Calculated properties

Compound, Symmetry, Case, Method, Remark, Result
CuAu-I ordered In₀.₅Ga₀.₅As, #115, "nearest-neighbor V_Ga–Hᵢ pair, an ordered alloy, in its lowest form at each charge", DD-r²SCAN, not checked against measurements, "lowest principal value of the elastic dipole (positive if it expands the crystal) (charge -2, Fermi level at the valence band top) -3.7 eV; middle principal value of the elastic dipole (positive if it expands the crystal) (charge -2, Fermi level at the valence band top) -3.1 eV; highest principal value of the elastic dipole (positive if it expands the crystal) (charge -2, Fermi level at the valence band top) -0.2 eV"
isolated slab of 4 cation layers cleaved from bulk rutile TiO₂ (P42/mnm) along the (110) plane, -, "2×1 cell, with 2 × (O replaced by NH) on each face per 38 Å² cell", r²SCAN on r²SCAN+rVV10 geometries, not checked against measurements; sensitive to the arrangement of H, magnitude of the difference between its faces' vacuum levels 0.00 eV
amorphous In-Ga-Zn oxide (In:Ga:Zn = 2:1:3), -, "In atom (bonded to 5 O and 1 H; to 6 O without the defect; 2.11 Å from the defect) at an O vacancy holding one H (charge -1; as H on metal; the missing O was bonded to 2 In and 1 Zn; nearest metals Zn at 1.8 Å, In at 2.1 Å, In at 2.3 Å, In at 3.3 Å and In at 3.4 Å)", HSE06 on r²SCAN geometries, "such values missed their lab check, which had only other elements; a learned potential made the glass; metals trap two of the electrons, and in HSE06 such forms are almost never as stable as charge +1; includes a lasting rearrangement of the glass", quadrupole coupling C_Q of ¹¹⁵In 295 MHz
amorphous Al2O3 on amorphous SiO2, -, O atom (bonded to 1 Si at 1.66 Å and 2 Al at 1.90 to 1.92 Å; 2.4 Å from the defect's centre; 0.2 Å into the amorphous SiO2 from the interface) at an O vacancy (charge 0; 1.2 Å into the amorphous Al2O3 from the interface) in a stack, HSE06 ΔSCF, atoms' shifts narrowly missed their lab check; one small model of the interface; includes this model's interface dipole, core-level O 1s binding-energy shift (relative to the mean line inside the amorphous Al2O3 without the defect) 0.31 eV